DFT results

| crystal | symmetry | case | method | remark | result |
|---|---|---|---|---|---|
| HfTi2O | Cmmm | - | MACE-MPA-0 (machine-learned potential) | - | lowest q = 0 optical phonon frequency ν_opt (minus sign if imaginary) 102.1 cm⁻¹ |
| LaAgO3 | R-3c | - | r2SCAN meta-GGA | - | lowest q = 0 optical phonon frequency ν_opt (minus sign if imaginary) -36.89 cm⁻¹ |
| Pr2Zr2O5S2 | I4/mmm, No. 139 | - | GGA-PBEsol | - | lowest q = 0 optical phonon frequency ν_opt (minus sign if imaginary) 52.65 cm⁻¹ |
| ScSbSe | P4/nmm, No. 129 | +4.5% axial strain in the [001] direction | GGA-PBEsol | - | lowest q = 0 optical phonon frequency ν_opt (minus sign if imaginary) 45.54 cm⁻¹ |
| VWO5 | Amm2, No. 38 | - | GGA-PBEsol | - | lowest q = 0 optical phonon frequency ν_opt (minus sign if imaginary) -415.1 cm⁻¹ |
| HfVI6 | P-31m | - | rVV10 | not the ground state | lowest q = 0 optical phonon frequency ν_opt (minus sign if imaginary) 42.35 cm⁻¹ |
| HfZrCSi | Pmn21 | - | PET-MAD-S 1.6 (machine-learned potential) | - | lowest q = 0 optical phonon frequency ν_opt (minus sign if imaginary) 87.84 cm⁻¹ |
| Au2GaAlO4 | P-6m2, No. 187 | - | r2SCAN meta-GGA | - | lowest q = 0 optical phonon frequency ν_opt (minus sign if imaginary) 25.14 cm⁻¹; Tr(κL)/3 at 300 K 23.36 W/m·K; basal-plane (⊥ c) lattice thermal conductivity at T = 300 K 25.22 W/m·K; c-axis lattice thermal conductivity at 300 K 19.66 W/m·K; directionally averaged lattice thermal conductivity at 300 K without isotope scattering 23.47 W/m·K |
| InBiO4 | Cmmm, No. 65 | - | DFT-LDA | - | lowest q = 0 optical phonon frequency ν_opt (minus sign if imaginary) -43.49 cm⁻¹ |
| WHfTiO6 | P1, No. 1 | - | GGA-PBEsol | - | lowest q = 0 optical phonon frequency ν_opt (minus sign if imaginary) 31.92 cm⁻¹ |
| CdZn3W4O16 | P2, No. 3 | +2% (100) biaxial strain | r2SCAN meta-GGA | - | lowest q = 0 optical phonon frequency ν_opt (minus sign if imaginary) 59.71 cm⁻¹; mean electronic dielectric constant ε∞ 4.719; polarization-averaged long-wavelength refractive index 2.172 |
| Zr2TiNbN4 | P3m1, No. 156 | - | PET-OMat-S (machine-learned potential) | - | lowest q = 0 optical phonon frequency ν_opt (minus sign if imaginary) 93.67 cm⁻¹ |
| MgSiPSb | I212121 | on the lattice of MgSiPAs | MACE-MPA-0+D3(BJ) (machine-learned potential) | - | lowest q = 0 optical phonon frequency ν_opt (minus sign if imaginary) 42.76 cm⁻¹ |
| Rb4AuI3 | Cmmm, No. 65 | - | GGA-PBEsol | - | lowest q = 0 optical phonon frequency ν_opt (minus sign if imaginary) 21.28 cm⁻¹; mean electronic dielectric constant ε∞ 3.062; polarization-averaged long-wavelength refractive index 1.750 |
| Nb5Mo3 | Pmm2, No. 25 | - | GGA-PBEsol | - | lowest q = 0 optical phonon frequency ν_opt (minus sign if imaginary) 129.0 cm⁻¹; electron-phonon coupling constant λ 0.369; electron mean free path at 300 K 10.54 nm |
| CaIn2TiO6 | R3, No. 146 | at 9 GPa | r2SCAN meta-GGA | - | lowest q = 0 optical phonon frequency ν_opt (minus sign if imaginary) 137.7 cm⁻¹; mean electronic dielectric constant ε∞ 4.498; polarization-averaged long-wavelength refractive index 2.121; birefringence n∥ − n⊥ relative to the optic axis -0.087 |
| RbClF2 | R-3m, No. 166 | - | r²SCAN+D4 | - | lowest q = 0 optical phonon frequency ν_opt (minus sign if imaginary) 62.72 cm⁻¹; mean electronic dielectric constant ε∞ 2.022; polarization-averaged long-wavelength refractive index 1.422; birefringence n∥ − n⊥ relative to the optic axis 0.237 |
| Ga3AlN2Sb2 | P3m1, No. 156 | - | r2SCAN meta-GGA | - | lowest q = 0 optical phonon frequency ν_opt (minus sign if imaginary) -30.12 cm⁻¹ |
| InAl3N2As2 | P3m1, No. 156 | - | PET-MAD-S 1.6 (machine-learned potential) | - | lowest q = 0 optical phonon frequency ν_opt (minus sign if imaginary) 54.52 cm⁻¹ |
| Zn5S2Te3 | I-4m2, No. 119 | - | Stillinger-Weber (force field) | - | lowest q = 0 optical phonon frequency ν_opt (minus sign if imaginary) 41.74 cm⁻¹ |
| LaScGa4 | P6/mmm, No. 191 | - | GGA-PBEsol | - | lowest q = 0 optical phonon frequency ν_opt (minus sign if imaginary) 52.14 cm⁻¹ |
| 27R-SiC | R3m, No. 160 | +1.5% axial strain in the [1-100] direction | GGA-PBEsol | - | lowest q = 0 optical phonon frequency ν_opt (minus sign if imaginary) 97.57 cm⁻¹ |
| ScNbO4 | I41/a | - | GGA-PBEsol | - | lowest q = 0 optical phonon frequency ν_opt (minus sign if imaginary) 102.7 cm⁻¹; mean electronic dielectric constant ε∞ 5.737; polarization-averaged long-wavelength refractive index 2.395; birefringence n∥ − n⊥ relative to the optic axis -0.132 |
| V6N | P-31m, No. 162 | using the Mn6N cell parameters | HSE06 hybrid DFT | - | lowest q = 0 optical phonon frequency ν_opt (minus sign if imaginary) -265.4 cm⁻¹ |
| Y3Sc2Al2N7 | I4/mmm, No. 139 | - | GGA-PBEsol | - | lowest q = 0 optical phonon frequency ν_opt (minus sign if imaginary) -261.0 cm⁻¹ |
| WCu2Al | P4mm, No. 99 | - | GGA-PBEsol | - | lowest q = 0 optical phonon frequency ν_opt (minus sign if imaginary) 120.7 cm⁻¹; ρph(300 K) in the ab plane 13.05 μΩ cm; c-axis ρe-ph at 300 K 19.98 μΩ cm; electron-phonon coupling constant λ 0.387; electron mean free path at 300 K 9.908 nm |
| CrB-type NiB | - | -1.5% axial strain in the [010] direction | MACE-MPA-0 (machine-learned potential) | - | lowest q = 0 optical phonon frequency ν_opt (minus sign if imaginary) 200.6 cm⁻¹ |
| zinc-blende ZnS | - | +1.6% (110) biaxial strain | Stillinger-Weber (force field) | - | lowest q = 0 optical phonon frequency ν_opt (minus sign if imaginary) 463.7 cm⁻¹ |
| Ti3Te2Se | R32, No. 155 | using the Zr3Te2Se cell parameters | HSE06 hybrid DFT | - | lowest q = 0 optical phonon frequency ν_opt (minus sign if imaginary) 15.92 cm⁻¹ |
| WMo3S8 | P-6m2 | +3.38% shear strain between [1-100] and [0001] | rVV10 | - | lowest q = 0 optical phonon frequency ν_opt (minus sign if imaginary) 12.84 cm⁻¹ |
| TlAlPAs | R3m, No. 160 | - | r2SCAN meta-GGA | - | lowest q = 0 optical phonon frequency ν_opt (minus sign if imaginary) 31.93 cm⁻¹ |
| Sc2InGaO6 | P-3m1, No. 164 | - | r2SCAN meta-GGA | - | lowest q = 0 optical phonon frequency ν_opt (minus sign if imaginary) 83.44 cm⁻¹ |